zinc-blende ZnPo
functional: r²SCAN+rVV10
rms atomic displacement of zinc per Cartesian direction at 0 K: 0.052 Å
rms atomic displacement of polonium per Cartesian direction at 0 K: 0.037 Å